formula, system, functional, remark, Ec − ε(0/-1) [eV], ε(0/-1) − Ev [eV]
O interstitial in low-density amorphous InGaZnO4 (5.24 g/cm³), "peroxo site (q = 0 geometry), O(1)–In 2.14/2.15 Å, O(2)–Zn 2.04 Å, O(2)–In 2.28 Å", HISS, "a learned potential made the glass; not checked against measurements, and a related check on crystals missed; a single hole may be bound too weakly; one site in one model", 1.05, 2.30